Computed values

formula  space group  system  functional  remark  result
[Bi(HO2)2(H2O)4]+ in aqueous media  -  roughly octahedral, singlet, ligand bound by 2 O, protonated at O ×2; ligand, in any protonation state: peroxide  B3LYP-D4/C-PCM with 12 explicit outer waters  -  d_av(Bi–O_ligand) 2.261 Å; mean Bi–O(aqua) distance 2.556 Å; number of hydrogen bonds donated to outer-sphere water molecules 7; n_HB accepted from outer-shell waters 6
amorphous mixed oxide of indium, gallium and zinc in the atomic proportions 5:1:6  -  Zn atom (bonded to 4 O; 2.88 Å from the defect) at an O vacancy holding one H (charge -1; as H on metal; the missing O was bonded to 1 In, 1 Ga and 1 Zn; nearest metals Ga at 1.6 Å, In at 2.2 Å, Zn at 2.9 Å, In at 3.3 Å and In at 3.5 Å)  HSE06 on r2SCAN geometries  such values missed their lab check; a learned potential made the glass; it may ionize in a larger cell; metals trap two of the electrons, and in HSE06 such forms are almost never as stable as charge +1  electric quadrupole interaction constant C_Q(⁶⁷Zn) 42.2 MHz
reactant-side complex (gas-phase ligand exchange, Si(OCH3)4 + Al(CH3)3 → Si(CH3)(OCH3)3 + Al(CH3O)(CH3)2)  -  calculated as a singlet  ωB97X-D3(BJ)  -  entropy relative to the separated reactants at 298 K and 1 bar -183.8 J/(mol K); Hirshfeld fragment charge (first reactant) 0.30 e
β-Si3N4  -  substitutional indium on the silicon site, defects of charge -1 at 1×10²⁰ cm⁻³, no scattering by free electrons or holes, mean over crystal directions  r2SCAN + T-matrix and Boltzmann transport  this method missed its lab check on dopants that give free carriers; the defect's scattering is probably a little low; may not be converged in the phonon mesh; this method makes the pure crystal's conductivity far too high  phonon thermal conductivity k_ph at room temperature for a Casimir length of 20 nm 16.3 W/(m K); phonon thermal conductivity k_ph at room temperature for a Casimir length of 100 nm 27.8 W/(m K); phonon thermal conductivity k_ph at room temperature for a Casimir length of 1000 nm 40.4 W/(m K)
bare Cu(111)  -  reaction Ru(tmm)(CO)3 → Ru(tmm)(CO)2* + CO* (Ru(tmm)(CO)3 = tricarbonyl(trimethylenemethane)ruthenium) at a full inhibitor layer of trichloro(propyl)silane (bound by Si(nPr)Cl3 → SiC3H7Cl2* + Cl*; 2.0 per nm²), 1.48 nm² cell  rev-vdW-DF2//r2SCAN+rVV10  not checked against measurements; a spectator ligand has slipped on or left its metal; the inhibitors move aside, over an unknown barrier  apparent activation energy relative to the separated reactants 1.69 eV; activation barrier from the adsorbed state 2.16 eV; ΔE_TS, inhibited minus uninhibited surface, each at its best site 1.75 eV; ΔE_r for forming the adsorbed products from the non-interacting reactants 1.66 eV
clean (110) surface of tungsten  -  full inhibitor layer of chlorotrimethylsilane (bound by SiMe3Cl → SiC3H9* + Cl*), in-plane cell area 1.48 nm², areal density of 2.0 molecules/nm²  r2SCAN+rVV10  its electronic state is in doubt  diameter of the largest hole left once the weakest-bound molecule is removed 5.0 Å; vdW surface coverage fraction 0.83; maximum opening diameter 2.1 Å; average elevation of the molecules' outermost atoms above the surface 4.4 Å
2H-MoS2:Nb (P63/mmc, 12.5% Mo-site substitution, [Nb] = 2.3×10²¹ cm⁻³)  -  bulk layered structure, periodically repeated neutral impurities, r2SCAN+rVV10 lattice of the pure host, spin-orbit coupling not included  LAK on r2SCAN+rVV10 geometries  the same calculation in HSE06 missed its lab check  computed doping-induced change in the separation of the host-like conduction and valence band edges -0.140 eV
a free-standing (110) film of 6 cation layers cut from tetragonal (P42/nmc) Hf0.5Zr0.5O2  -  indexed on a 3.6 × 3.6 × 5.2 Å cell, Hf and Zr in alternate planes, with 2 HF taken up on each face per 26 Å² cell  r2SCAN+rVV10  not checked against measurements; it may have no barrier to the lower form; sensitive to the arrangement of H; only metastable; the k-mesh can miss a band edge  ionisation energy (mean of both faces) 7.50 eV; electron affinity E_vac − E_C (avg. of both sides) 2.56 eV; computed bandgap energy (counting any surface states) 4.9 eV
a-SiO2 with an OH site density of 4.1 sites/nm²  -  tetrakis(dimethylamido)molybdenum adsorbed, A = 1.45 nm² per cell  rev-vdW-DF2//r2SCAN+rVV10  not checked against measurements; one patch of a glass that a learned potential made; the slab has a lower form  ΔE_ads for the molecularly adsorbed state (negative = stable) -1.27 eV
reaction H2* + F* → HF* + H* on Ir(111)  -  -  rev-vdW-DF2  this method missed its lab check; a stray imaginary mode, so a lower structure may lie near; no saddle was found on the path  proposed-path barrier height with the reactants adsorbed far apart as the zero of energy 0.00 eV
a free-standing (011) film of 8 cation layers cut from polar orthorhombic (Pca21) HfO2  -  polar axis c, with 3 H2O taken up on each face and 1 × (H⁺ taken off on the positive face and H⁺ added on the negative face) per 37 Å² cell  r2SCAN+rVV10  not checked against measurements  Δd_1,2/d_bulk (cation layers counted from the positive-polarization face) -6.2 %; Δd_2,3/d_bulk (cation layers counted from the positive-polarization face) 2.9 %; Δd_3,4/d_bulk (cation layers counted from the positive-polarization face) -1.1 %; Δd_4,5/d_bulk (cation layers counted from the positive-polarization face) 0.5 %; Δd_5,6/d_bulk (cation layers counted from the positive-polarization face) -0.4 %; Δd_6,7/d_bulk (cation layers counted from the positive-polarization face) 1.3 %
aluminum (110) surface, bare before adsorption, with 2.2 × 10¹⁴ S atoms/cm² adsorbed  -  reaction 1/2 S2(g) → S(surface), surface area of 0.90 nm² per cell  rev-vdW-DF2//r2SCAN+rVV10  r2SCAN+rVV10 missed its lab check  mean differential reaction energy over the range from zero to this coverage -2.43 eV; mean energy change of the reaction on going from 1.1 nm⁻² to this coverage -2.43 eV
GaInZnO4  R3m  substitutional titanium on the gallium site, modeled as ordered, 1 x 10^20 defects per cm^3 of charge +1, ignoring phonon scattering by free carriers, mean over all directions  PBEsol (partly with r2SCAN force constants) + T-matrix and Boltzmann transport  the same calculation in r2SCAN missed its lab check on dopants that give free carriers; the defect's scattering is probably a little low; the real, disordered material conducts heat much less well  lattice thermal conductivity at room temperature with defect scattering from force-constant changes only 22.6 W/(m K)
gaseous NbCl5(CO)⁻  -  doublet, anion of: carbonylpentachloroniobium  ωB97X-D3(BJ)  -  shortest center-to-ligand Nb-Cl distance 2.341 Å; maximum Nb–Cl distance (central atom to ligand) 2.408 Å; interatomic distance d(Nb-C) 2.287 Å; smallest ∠(C–Nb–Cl) 77 °; largest C–Nb–Cl bond angle 180 °; Cl-Nb-Cl bond angle (min.) 89 °
NiSi2  Fm-3m  -  r2SCAN  not checked against measurements  ballistic conductance per cross-sectional area of the bulk crystal for [10-1] transport at room temperature 0.551 ×10¹⁵ S/m²
hydroxylated m-ZrO2(-111) slab with 4.5 bridge-bonded OH per nm² of surface  -  C atom (in C4H9S; bonded to 2 H, C and S) of reacted BuSH (split into C4H9S (on Zr) and H (on O)), surface coverage 0.75 nm⁻²  HSE06 ΔSCF on r2SCAN+rVV10 geometries  not checked against measurements; other products may be lower  core-level C 1s binding-energy shift (relative to C bonded to 2 H, C and S in gaseous BuSH) -1.94 eV